Relaxed structures from a DFT study of ScI3 adsorbed on Al/Sc-terminated Al3Sc(111) precovered with 10.3 H per nm²

They can include metastable forms and reference structures, such as a clean host or a free molecule. Learned potentials proposed many of the starting structures, and made any amorphous part.

A slab (Al48H12I3Sc17), relaxed in rev-vdW-DF2 with the first 32 atoms held:
80
Lattice="11.5808 0 0 -5.7904 10.0292 0 0 0 27.5" pbc="T T F"
Sc 0 0 6
Al 2.895 0 6
Sc 5.79 0 6
Al 8.686 0 6
Al -1.448 2.507 6
Al 1.448 2.507 6
Al 4.343 2.507 6
Al 7.238 2.507 6
Sc -2.895 5.015 6
Al 0 5.015 6
Sc 2.895 5.015 6
Al 5.79 5.015 6
Al -4.343 7.522 6
Al -1.448 7.522 6
Al 1.448 7.522 6
Al 4.343 7.522 6
Al 1.448 0.836 8.364
Al 4.343 0.836 8.364
Al 7.238 0.836 8.364
Al 10.133 0.836 8.364
Sc 0 3.343 8.364
Al 2.895 3.343 8.364
Sc 5.79 3.343 8.364
Al 8.686 3.343 8.364
Al -1.448 5.85 8.364
Al 1.448 5.85 8.364
Al 4.343 5.85 8.364
Al 7.238 5.85 8.364
Sc -2.895 8.358 8.364
Al 0 8.358 8.364
Sc 2.895 8.358 8.364
Al 5.79 8.358 8.364
Al -0.002 1.652 10.728
Sc 8.716 1.686 10.667
Al -1.501 4.186 10.715
Al -2.922 6.642 10.711
Sc -0.001 6.672 10.693
Sc 5.791 6.684 10.696
Al -4.37 9.194 10.732
Al 4.34 9.192 10.709
Sc 2.895 1.66 10.77
Al 4.291 4.208 10.781
Al 7.23 4.179 10.762
Al 2.888 6.668 10.779
Al 1.407 9.232 10.777
Al 5.782 1.651 10.866
Al 1.451 4.185 10.85
Al -1.447 9.189 10.876
Al 8.637 0.034 13.026
Al 7.267 2.495 13.005
Al -0.155 4.954 13.016
Al -1.55 7.426 12.993
Al 1.564 7.671 13
Al -1.443 2.527 13.076
Al 1.387 2.466 13.134
Al 4.336 2.598 13.133
Al 5.728 4.971 13.103
Al -4.348 7.542 13.079
Al 4.291 7.554 13.051
Al -3.051 9.997 13.133
Sc 5.71 10.013 13.1
Sc 8.616 5.004 13.287
Sc 2.766 5.078 13.496
Sc -0.215 10.024 13.689
H 4.488 6.017 14.043
H 1.382 0.902 14.147
H 9.958 0.906 14.113
H 7.374 0.985 14.052
H 8.631 3.116 14.095
H 6.963 5.914 14.11
H 5.713 8.208 14.101
H 2.348 3.261 14.319
H 0.86 5.133 14.361
H -0.915 8.186 14.365
H 5.004 1.782 14.455
H -2.064 9.982 14.473
Sc 0.176 6.791 15.355
I -2.156 5.45 16.232
I 2.611 5.778 16.455
I 0.424 9.399 16.535

A slab (Al48H12I3Sc17), relaxed in rev-vdW-DF2 with the first 32 atoms held:
80
Lattice="11.5808 0 0 -5.7904 10.0292 0 0 0 27.5" pbc="T T F"
Sc 0 0 6
Al 2.895 0 6
Sc 5.79 0 6
Al 8.686 0 6
Al -1.448 2.507 6
Al 1.448 2.507 6
Al 4.343 2.507 6
Al 7.238 2.507 6
Sc -2.895 5.015 6
Al 0 5.015 6
Sc 2.895 5.015 6
Al 5.79 5.015 6
Al -4.343 7.522 6
Al -1.448 7.522 6
Al 1.448 7.522 6
Al 4.343 7.522 6
Al 1.448 0.836 8.364
Al 4.343 0.836 8.364
Al 7.238 0.836 8.364
Al 10.133 0.836 8.364
Sc 0 3.343 8.364
Al 2.895 3.343 8.364
Sc 5.79 3.343 8.364
Al 8.686 3.343 8.364
Al -1.448 5.85 8.364
Al 1.448 5.85 8.364
Al 4.343 5.85 8.364
Al 7.238 5.85 8.364
Sc -2.895 8.358 8.364
Al 0 8.358 8.364
Sc 2.895 8.358 8.364
Al 5.79 8.358 8.364
Al -0.01 1.65 10.72
Sc 2.889 1.667 10.685
Sc 8.691 1.68 10.701
Al -1.501 4.186 10.738
Al -2.917 6.633 10.732
Sc -0.001 6.686 10.732
Sc 5.798 6.684 10.7
Al -4.361 9.193 10.733
Al 4.34 9.191 10.719
Al 5.788 1.634 10.818
Al 1.489 4.191 10.788
Al 4.307 4.195 10.825
Al 7.237 4.18 10.794
Al 2.9 6.661 10.77
Al -1.419 9.23 10.787
Al 1.433 9.214 10.772
Al 2.836 0.038 13.047
Al 1.444 2.45 13.037
Al -0.05 4.768 12.993
Al -1.686 7.61 12.99
Al 1.624 7.635 13.018
Al 4.308 2.497 13.115
Al 7.19 2.512 13.106
Al 10.117 2.487 13.091
Al 5.761 4.975 13.117
Al 4.33 7.527 13.058
Al 7.206 7.53 13.092
Al 2.884 10.025 13.067
Sc 5.748 10.018 13.108
Sc 8.676 5.024 13.351
Sc 2.778 5.07 13.481
Sc -0.027 9.911 13.503
H -1.157 6.016 13.809
H 1.525 0.872 14.122
H 10.001 0.899 14.148
H 7.402 0.979 14.082
H 8.656 3.108 14.117
H 4.54 5.93 14.086
H 6.998 5.936 14.12
H 5.784 8.225 14.141
H 4.066 0.874 14.165
H 2.785 3.103 14.155
H 0.873 5.072 14.378
H -0.984 8.265 14.388
Sc 0.081 6.741 15.319
I -2.21 5.452 16.398
I 2.548 5.768 16.442
I 0.473 9.369 16.447

A slab (Al48H12I3Sc17), relaxed in rev-vdW-DF2 with the first 32 atoms held:
80
Lattice="11.5808 0 0 -5.7904 10.0292 0 0 0 27.5" pbc="T T F"
Sc 0 0 6
Al 2.895 0 6
Sc 5.79 0 6
Al 8.686 0 6
Al -1.448 2.507 6
Al 1.448 2.507 6
Al 4.343 2.507 6
Al 7.238 2.507 6
Sc -2.895 5.015 6
Al 0 5.015 6
Sc 2.895 5.015 6
Al 5.79 5.015 6
Al -4.343 7.522 6
Al -1.448 7.522 6
Al 1.448 7.522 6
Al 4.343 7.522 6
Al 1.448 0.836 8.364
Al 4.343 0.836 8.364
Al 7.238 0.836 8.364
Al 10.133 0.836 8.364
Sc 0 3.343 8.364
Al 2.895 3.343 8.364
Sc 5.79 3.343 8.364
Al 8.686 3.343 8.364
Al -1.448 5.85 8.364
Al 1.448 5.85 8.364
Al 4.343 5.85 8.364
Al 7.238 5.85 8.364
Sc -2.895 8.358 8.364
Al 0 8.358 8.364
Sc 2.895 8.358 8.364
Al 5.79 8.358 8.364
Sc 0.002 6.683 10.634
Al 0 1.666 10.724
Sc 2.879 1.662 10.685
Al -4.346 9.195 10.731
Al 4.355 9.204 10.729
Al 5.791 1.68 10.755
Sc 8.688 1.67 10.761
Al -1.464 4.197 10.82
Al 1.497 4.206 10.758
Al 4.342 4.18 10.755
Al 7.226 4.176 10.767
Al -2.891 6.668 10.819
Al 2.897 6.656 10.785
Sc 5.787 6.697 10.752
Al -1.407 9.225 10.77
Al 1.427 9.214 10.795
Al 4.328 2.51 13.018
Al 7.204 2.551 13.036
Al 5.799 4.975 13.032
Al 0.046 5.072 13.017
Al -1.379 7.539 13.009
Al 1.383 7.496 12.975
Sc 0.018 0.021 13.114
Al -1.411 2.493 13.14
Al 1.373 2.543 13.059
Al -4.341 7.577 13.124
Al 4.335 7.592 13.118
Al -2.908 9.96 13.06
Al 2.945 9.983 13.128
Sc 5.826 0.095 13.483
Sc 2.984 5.015 13.49
Sc 8.657 5.006 13.491
H 2.73 3.079 14.039
H 4.021 0.806 14.055
H 1.574 0.92 14.054
H 10.077 0.889 14.13
H -1.229 5.997 14.102
H 1.293 6.018 14.106
H 0.055 8.158 14.1
H 5.806 8.296 14.125
H -1.924 3.492 14.365
H -3.791 6.608 14.354
H 3.754 6.645 14.359
H 1.832 9.993 14.366
Sc 5.807 3.366 15.463
I 5.75 0.736 16.456
I 3.495 4.63 16.454
I 8.044 4.656 16.491

A slab (Al48H12I3Sc17), relaxed in rev-vdW-DF2 with the first 32 atoms held:
80
Lattice="11.5808 0 0 -5.7904 10.0292 0 0 0 27.5" pbc="T T F"
Sc 0 0 6
Al 2.895 0 6
Sc 5.79 0 6
Al 8.686 0 6
Al -1.448 2.507 6
Al 1.448 2.507 6
Al 4.343 2.507 6
Al 7.238 2.507 6
Sc -2.895 5.015 6
Al 0 5.015 6
Sc 2.895 5.015 6
Al 5.79 5.015 6
Al -4.343 7.522 6
Al -1.448 7.522 6
Al 1.448 7.522 6
Al 4.343 7.522 6
Al 1.448 0.836 8.364
Al 4.343 0.836 8.364
Al 7.238 0.836 8.364
Al 10.133 0.836 8.364
Sc 0 3.343 8.364
Al 2.895 3.343 8.364
Sc 5.79 3.343 8.364
Al 8.686 3.343 8.364
Al -1.448 5.85 8.364
Al 1.448 5.85 8.364
Al 4.343 5.85 8.364
Al 7.238 5.85 8.364
Sc -2.895 8.358 8.364
Al 0 8.358 8.364
Sc 2.895 8.358 8.364
Al 5.79 8.358 8.364
Al -0.001 1.646 10.73
Sc 8.701 1.678 10.674
Al -1.512 4.185 10.715
Sc 0.013 6.643 10.653
Sc 5.79 6.698 10.708
Al -4.368 9.193 10.723
Al 4.332 9.192 10.723
Sc 2.912 1.647 10.762
Al 1.498 4.171 10.793
Al 4.308 4.213 10.81
Al 7.253 4.209 10.773
Al -2.89 6.669 10.793
Al 2.885 6.676 10.786
Al -1.433 9.21 10.786
Al 1.398 9.225 10.781
Al 5.79 1.679 10.853
Al -0.076 4.827 12.947
Al 7.271 2.535 13.028
Al -1.444 7.6 12.979
Al 1.427 7.67 13.032
Al 8.615 0.017 13.056
Al 1.411 2.459 13.095
Al 10.115 2.501 13.059
Al 5.742 5.007 13.11
Al -4.361 7.559 13.096
Al 4.253 7.568 13.088
Al -3.03 9.974 13.13
Sc 5.712 10.007 13.115
Al 4.27 2.641 13.16
Sc -2.9 5.05 13.386
Sc 2.732 5.114 13.471
Sc 5.587 0.11 13.562
H -1.189 6.035 13.907
H 9.983 0.943 14.12
H 7.397 1 14.087
H 8.676 3.131 14.091
H 4.481 6.009 14.066
H 7.023 6.019 14.134
H 5.67 8.22 14.122
H 1.371 0.961 14.151
H 2.656 3.196 14.191
H 0.861 5.044 14.35
H 4.995 1.827 14.449
H -2.007 9.997 14.435
Sc 0.052 6.628 15.428
I -2.212 5.25 16.436
I 0.114 9.26 16.435
I 2.527 5.72 16.482

A slab (Al48H12I3Sc17), relaxed in rev-vdW-DF2 with the first 32 atoms held:
80
Lattice="11.5808 0 0 -5.7904 10.0292 0 0 0 27.5" pbc="T T F"
Sc 0 0 6
Al 2.895 0 6
Sc 5.79 0 6
Al 8.686 0 6
Al -1.448 2.507 6
Al 1.448 2.507 6
Al 4.343 2.507 6
Al 7.238 2.507 6
Sc -2.895 5.015 6
Al 0 5.015 6
Sc 2.895 5.015 6
Al 5.79 5.015 6
Al -4.343 7.522 6
Al -1.448 7.522 6
Al 1.448 7.522 6
Al 4.343 7.522 6
Al 1.448 0.836 8.364
Al 4.343 0.836 8.364
Al 7.238 0.836 8.364
Al 10.133 0.836 8.364
Sc 0 3.343 8.364
Al 2.895 3.343 8.364
Sc 5.79 3.343 8.364
Al 8.686 3.343 8.364
Al -1.448 5.85 8.364
Al 1.448 5.85 8.364
Al 4.343 5.85 8.364
Al 7.238 5.85 8.364
Sc -2.895 8.358 8.364
Al 0 8.358 8.364
Sc 2.895 8.358 8.364
Al 5.79 8.358 8.364
Sc 8.688 1.67 10.637
Al 1.449 4.182 10.73
Al 4.33 4.187 10.741
Sc 0.013 6.679 10.691
Al 2.894 6.683 10.731
Al 5.78 1.647 10.79
Al -0.011 1.652 10.816
Sc 2.896 1.683 10.754
Al -1.489 4.207 10.768
Al 7.254 4.2 10.79
Al -2.899 6.694 10.753
Sc 5.781 6.68 10.753
Al -4.338 9.191 10.762
Al -1.456 9.194 10.753
Al 1.402 9.217 10.769
Al 4.356 9.214 10.816
Al 8.625 0.062 13.018
Al 7.285 2.48 12.972
Al 10.051 2.528 13.02
Al -1.455 7.525 13.019
Al -4.327 7.569 13.036
Al -2.929 9.99 13.037
Al 1.442 2.552 13.125
Al 4.346 2.583 13.12
Al 0.002 4.937 13.075
Sc 2.859 5.035 13.123
Al 5.726 4.979 13.122
Al 4.297 7.506 13.121
Al 1.512 7.558 13.075
Sc -2.946 5.109 13.483
Sc -5.781 10.024 13.505
Sc -0.108 10.026 13.484
H -1.149 5.86 14.035
H 0.141 8.094 14.039
H 7.367 1.005 14.102
H 9.887 0.976 14.112
H 8.605 3.147 14.102
H 2.887 3.279 14.126
H 1.302 5.936 14.067
H 4.393 5.893 14.126
H 0.833 1.621 14.361
H 4.857 1.6 14.36
H 6.835 5.011 14.361
H 4.811 8.49 14.358
Sc -2.934 8.38 15.466
I -2.858 5.746 16.457
I -0.618 9.636 16.455
I -5.172 9.67 16.499

A slab (Al48H12I3Sc17), relaxed in rev-vdW-DF2 with the first 32 atoms held:
80
Lattice="11.5808 0 0 -5.7904 10.0292 0 0 0 27.5" pbc="T T F"
Sc 0 0 6
Al 2.895 0 6
Sc 5.79 0 6
Al 8.686 0 6
Al -1.448 2.507 6
Al 1.448 2.507 6
Al 4.343 2.507 6
Al 7.238 2.507 6
Sc -2.895 5.015 6
Al 0 5.015 6
Sc 2.895 5.015 6
Al 5.79 5.015 6
Al -4.343 7.522 6
Al -1.448 7.522 6
Al 1.448 7.522 6
Al 4.343 7.522 6
Al 1.448 0.836 8.364
Al 4.343 0.836 8.364
Al 7.238 0.836 8.364
Al 10.133 0.836 8.364
Sc 0 3.343 8.364
Al 2.895 3.343 8.364
Sc 5.79 3.343 8.364
Al 8.686 3.343 8.364
Al -1.448 5.85 8.364
Al 1.448 5.85 8.364
Al 4.343 5.85 8.364
Al 7.238 5.85 8.364
Sc -2.895 8.358 8.364
Al 0 8.358 8.364
Sc 2.895 8.358 8.364
Al 5.79 8.358 8.364
Sc 2.905 1.685 10.686
Al 5.802 1.655 10.739
Sc 8.684 1.658 10.716
Al 1.45 4.19 10.739
Sc -0.006 6.689 10.728
Al -1.421 9.204 10.72
Al 4.358 9.208 10.729
Al -0.001 1.65 10.758
Al -1.477 4.193 10.792
Al 4.34 4.191 10.755
Al 7.266 4.191 10.779
Al -2.885 6.643 10.761
Al 2.893 6.679 10.754
Sc 5.781 6.693 10.754
Al -4.343 9.207 10.761
Al 1.448 9.187 10.757
Al 2.937 0.033 13.03
Al -4.306 7.523 12.998
Al -1.424 2.505 13.114
Al 1.427 2.489 13.071
Al 4.341 2.505 13.076
Al 7.19 2.515 13.102
Al -0.023 4.949 13.122
Al 5.737 4.932 13.137
Sc 2.852 4.994 13.139
Al 1.471 7.517 13.126
Al 4.237 7.517 13.147
Sc 0.016 10.02 13.145
Al 2.911 9.976 13.123
Al -1.518 7.577 13.151
Sc 5.799 9.982 13.2
Sc 8.654 5.032 13.441
H 1.588 0.922 14.102
H 7.377 0.896 14.136
H 4.256 0.974 14.1
H 8.651 3.078 14.069
H 2.875 3.168 14.118
H 4.458 5.74 14.126
H 1.267 5.865 14.143
H -1.22 5.965 14.087
H 0.055 8.201 14.137
H 10.034 0.951 14.159
H 7.008 6.037 14.206
H -4.795 8.466 14.385
Sc -4.091 7.327 15.922
I 8.669 4.879 16.498
I 4.913 7.678 16.732
I -2.387 9.229 16.801

A slab (Al48H12Sc16), relaxed in rev-vdW-DF2 with the first 32 atoms held:
76
Lattice="11.5808 0 0 -5.7904 10.0292 0 0 0 27.5" pbc="T T F"
Sc 0 0 6
Al 2.895 0 6
Sc 5.79 0 6
Al 8.686 0 6
Al -1.448 2.507 6
Al 1.448 2.507 6
Al 4.343 2.507 6
Al 7.238 2.507 6
Sc -2.895 5.015 6
Al 0 5.015 6
Sc 2.895 5.015 6
Al 5.79 5.015 6
Al -4.343 7.522 6
Al -1.448 7.522 6
Al 1.448 7.522 6
Al 4.343 7.522 6
Al 1.448 0.836 8.364
Al 4.343 0.836 8.364
Al 7.238 0.836 8.364
Al 10.133 0.836 8.364
Sc 0 3.343 8.364
Al 2.895 3.343 8.364
Sc 5.79 3.343 8.364
Al 8.686 3.343 8.364
Al -1.448 5.85 8.364
Al 1.448 5.85 8.364
Al 4.343 5.85 8.364
Al 7.238 5.85 8.364
Sc -2.895 8.358 8.364
Al 0 8.358 8.364
Sc 2.895 8.358 8.364
Al 5.79 8.358 8.364
Al -0.001 1.653 10.744
Sc 2.885 1.668 10.738
Al 5.789 1.68 10.735
Al 1.487 4.191 10.724
Al 4.348 4.175 10.738
Al 7.241 4.187 10.733
Sc 0.008 6.689 10.656
Al 2.91 6.666 10.741
Al -4.359 9.203 10.748
Al -1.421 9.225 10.728
Al 4.369 9.211 10.747
Sc 8.685 1.674 10.782
Al -1.455 4.183 10.777
Al -2.898 6.68 10.774
Sc 5.79 6.692 10.774
Al 1.444 9.219 10.751
Al 0.036 5.047 13.015
Al -1.402 7.547 13.008
Al 1.417 7.511 12.988
Al 1.391 2.544 13.12
Al 4.368 2.532 13.139
Al 7.156 2.575 13.06
Al 5.8 4.928 13.054
Sc 2.908 5.029 13.147
Al -2.897 9.971 13.124
Sc 0.001 0.01 13.16
Sc 5.804 0.021 13.154
Al -1.42 2.532 13.196
Sc -2.876 5.034 13.191
Al -4.322 7.548 13.185
Al 4.285 7.553 13.184
Al 2.888 9.97 13.195
H 1.583 0.92 14.139
H -1.262 5.974 14.08
H 1.315 5.963 14.093
H 0.027 8.198 14.087
H 4.19 0.878 14.155
H 10.026 0.892 14.169
H 2.88 3.199 14.152
H 5.788 8.252 14.17
H 3.98 6.304 14.348
H 7.447 0.28 14.361
H 9.391 3.496 14.393
H 7.713 6.406 14.381
